At the r2SCAN+D3(BJ) level, antimony replacing selenium (next to 3 W) in orthorhombic TaW3S4Se4 in Pmm2, No. 25 (1/8 substitution) shows a unit-cell parameter a of 3.283 Å, a b-axis lattice constant of 12.74 Å, a lattice constant c of 5.698 Å, a mean dopant–neighbour distance over the 3 closest atoms of 2.750 Å and a relative variation of the volume per atom of 1.230 %. At the r2SCAN level, potassium replacing barium in trigonal BaSrPt2Ga2 in P-3m1, No. 164 (1/4 substitution) (remark: doubtful: the k-mesh, or the interpolation on it, may be too coarse) shows a unit-cell parameter a of 4.322 Å, a lattice constant c of 9.408 Å, a mean dopant–neighbour distance over the 12 closest atoms of 3.529 Å and a relative variation of the volume per atom of 0.606 %. At the PBEsol level, rhombohedral LiSr3TaO6 in R-3c, No. 167 shows a unit-cell parameter a of 9.747 Å and a lattice constant c of 11.13 Å. At the r2SCAN level, YP5 in P21/m shows a unit-cell parameter a of 4.970 Å, a b-axis lattice constant of 9.418 Å, a lattice constant c of 5.367 Å, a ρ_calc of 3.298 g/cm³, a mean nearest-neighbour distance of 2.298 Å and a β (conventional cell) of 102.2 degrees. At the r2SCAN level, indium replacing silver (8-fold site) in tetragonal Mg5Ag4Cu in P4/mmm, No. 123 (1/16 substitution) shows a unit-cell parameter a of 3.234 Å, a lattice constant c of 16.87 Å, a mean dopant–neighbour distance over the 8 closest atoms of 2.965 Å and a relative variation of the volume per atom of 1.039 %. At the r2SCAN level, rhenium replacing silicon in hexagonal tungsten disilicide in P6222, No. 180 (1/18 substitution) shows a unit-cell parameter a of 4.633 Å, a lattice constant c of 6.563 Å, a mean dopant–neighbour distance over the 10 closest atoms of 2.634 Å and a relative variation of the volume per atom of 1.685 %. According to PBEsol, zinc replacing arsenic in cubic uranium arsenide (UAs) in Fm-3m, No. 225 (1/16 substitution) has a unit-cell parameter a of 5.686 Å, a mean dopant–neighbour distance over the 6 closest atoms of 2.874 Å and a relative variation of the volume per atom of -0.034 %. At the PBEsol level, manganese replacing rhodium in cubic HfRhNi4 in F-43m, No. 216 (1/4 substitution) shows a unit-cell parameter a of 6.659 Å, a mean dopant–neighbour distance over the 16 closest atoms of 2.792 Å and a relative variation of the volume per atom of 0.475 %.